{"compound": "HfCrSi2", "space_group": "Pbam", "method": "r2SCAN", "computed band gap with SOC [eV]": 0.00}
{"compound": "Sc6Si2Te3Se", "space_group": "C2/m", "method": "r2SCAN", "computed band gap with SOC [eV]": 0.00}
{"compound": "Li4TlInBi2", "space_group": "P4/mmm", "method": "HSE06", "computed band gap with SOC [eV]": 0.00}
{"compound": "CuAuSe3", "space_group": "Pnma", "method": "HSE06", "computed band gap with SOC [eV]": 0.00}
{"compound": "BaSbCl", "space_group": "P21/m", "method": "HSE06", "computed band gap with SOC [eV]": 0.16}
{"compound": "Sc12Fe6Bi", "space_group": "Im-3", "method": "r2SCAN", "computed band gap with SOC [eV]": 0.00}
{"compound": "Sc4Sb3P", "space_group": "Cmmm", "method": "HSE06", "computed band gap with SOC [eV]": 0.00}
{"compound": "CaAu6Al", "space_group": "P4/mmm", "method": "r2SCAN", "computed band gap with SOC [eV]": 0.00}
{"compound": "Sn2TeSe2", "space_group": "Immm", "method": "r2SCAN+rVV10", "computed band gap with SOC [eV]": 0.00}
{"compound": "Hf3Ni2Ir", "space_group": "Cmmm", "method": "r2SCAN", "computed band gap with SOC [eV]": 0.00}
{"compound": "Sc3AsTe3", "space_group": "P21/m", "method": "HSE06", "computed band gap with SOC [eV]": 0.00}
{"compound": "GeIrS3", "space_group": "P21/m", "method": "HSE06", "computed band gap with SOC [eV]": 0.00}
{"compound": "La2Pt4SbAs3", "space_group": "P-4m2", "method": "HSE06", "computed band gap with SOC [eV]": 0.00}
{"compound": "TiTa2S6", "space_group": "C2/m", "method": "HSE06", "computed band gap with SOC [eV]": 0.00}
{"compound": "Ti4Te5S", "space_group": "C2/m", "method": "HSE06", "computed band gap with SOC [eV]": 0.00}
{"compound": "AgTeSe3", "space_group": "C2/m", "method": "HSE06", "computed band gap with SOC [eV]": 0.00}
{"compound": "Mg8Ni2Pt", "space_group": "C2/m", "method": "r2SCAN", "computed band gap with SOC [eV]": 0.00}
{"compound": "Ca3PaNp2N6", "space_group": "C2/m", "method": "r2SCAN", "computed band gap with SOC [eV]": 0.00}
{"compound": "Ba3Pt2", "space_group": "P-3m1", "method": "r2SCAN", "computed band gap with SOC [eV]": 0.00}
{"compound": "HgGeTe", "space_group": "P3m1", "method": "HSE06", "computed band gap with SOC [eV]": 0.00}
{"compound": "Pd3VTe4", "space_group": "P-43m", "method": "r2SCAN+rVV10", "computed band gap with SOC [eV]": 0.00}
{"compound": "PtCu7", "space_group": "Fm-3m", "method": "r2SCAN", "computed band gap with SOC [eV]": 0.00}
{"compound": "Cu2AuIn", "space_group": "Pmmn", "method": "r2SCAN", "computed band gap with SOC [eV]": 0.00}
{"compound": "LaAgSbH", "space_group": "P4/nmm", "method": "HSE06", "computed band gap with SOC [eV]": 0.00}
{"compound": "ZrIrPdIn", "space_group": "F-43m", "method": "r2SCAN", "computed band gap with SOC [eV]": 0.00}
{"compound": "YIr3Ga2", "space_group": "P6/mmm", "method": "r2SCAN", "computed band gap with SOC [eV]": 0.00}
{"compound": "Al4(P2S6)3", "space_group": "C2", "method": "HSE06", "computed band gap with SOC [eV]": 3.20}
{"compound": "PdAg2Au", "space_group": "I4/mmm", "method": "r2SCAN", "computed band gap with SOC [eV]": 0.00}
{"compound": "Hf2PtZn", "space_group": "P4/mmm", "method": "r2SCAN", "computed band gap with SOC [eV]": 0.00}
{"compound": "YScPt6", "space_group": "P4/mmm", "method": "r2SCAN", "computed band gap with SOC [eV]": 0.00}
{"compound": "Hf4PdCu", "space_group": "P4/mmm", "method": "r2SCAN", "computed band gap with SOC [eV]": 0.00}
{"compound": "Ca2Cu2SbAs", "space_group": "P-6m2", "method": "r2SCAN", "computed band gap with SOC [eV]": 0.00}